Simulation summary

the reaction MoHCp(CO)3(g) + 5 HCOOH(g) → Mo(s) + 13 CO(g) + 8 H2(g) by ωB97M(2) with measured sublimation enthalpies (remark: the same calculation in ωB97M-V missed its lab check) -> ΔH_298K for the reaction 8.64 eV
reaction Ru(CH2CHCHCH2)(PhEt)(g) + 32 O3(g) → Ru(s) + 12 CO2(g) + 32 O2(g) + 8 H2O(g), PhEt: ethylbenzene by ωB97M(2) with measured sublimation enthalpies (remark: the same calculation in ωB97M-V missed its lab check) -> ΔH_298K for the reaction -128.70 eV